Simulation summary

[HSE06] O_i near the HfO2/GaN(0001) interface, 1.0 Å into the amorphous HfO2 from interface 1, the Ga face, (0001), of GaN against HfO2, bonded to 2 Ga + 1 N at charge +2, bonded to 1 Ga + 2 Hf at charge -2 (remark: one site in one model; its depth differs with its charge; this method missed its lab check): isotropic N-14 hyperfine coupling of the atom with the most spin (charge state +1) = 34.7 MHz